Simulation summary

Compound; System; Theory; Remark; Result
(2×1)-reconstructed Ge(100) with OH/H-capped dimers (one of each per dimer, every OH on the same side of the row) after OH→F exchange of 1.6 per nm²; removal of one surface atom as GeF(g), 1.28 nm² surface cell; RPBE//r2SCAN+rVV10; "not checked against measurements; an upper bound"; removal energy (at the easiest site found, with any ligands taken from the surface) 3.65 eV
Si; interstitial Na atom adjacent to a substitutional Zn impurity, N↑ − N↓ equivalent to 1 μB at q = 0 and 0 μB at q = -1; DD-r2SCAN; -; "mass-weighted displacement ΔQ between the charge states (0/-1) 1.65 amu^½ Å; largest displacement of an atom between the charge states (0/-1) 0.16 Å"